{"compound": "otherwise hydrogen-terminated Si(001) 2x1 surface with rebonded SB-type steps", "system": "reaction BCl3(g) → BCl2* + Cl* (dissociative adsorption) at the two atoms of the upper terrace's last dimer (bare Si and bare Si), surface supercell of 4.73 nm²", "method": "HSE06-D3(BJ)//r2SCAN+rVV10", "remark": "not checked against measurements; a bare dimer is flat rather than buckled in some state", "reactant adsorption energy (negative if bound) [eV]": -0.42, "ΔE_rxn from the separated reactants to the product [eV]": -2.42}